the gas-phase ligand exchange MoF5 + BCl3 → MoClF4 + BCl2F by transition-state theory with Eckart tunneling on PBE0-D3(BJ)//ωB97X-D3(BJ) (remark: not checked against measurements; overstated, as the saddle lies below the reactants) => log₁₀[k∞(100 °C)/(cm³ molec⁻¹ s⁻¹)] -13.9, log₁₀[k∞(200 °C)/(cm³ molec⁻¹ s⁻¹)] -14.1, log₁₀[k∞(300 °C)/(cm³ molec⁻¹ s⁻¹)] -14.2, log₁₀[k∞(400 °C)/(cm³ molec⁻¹ s⁻¹)] -14.3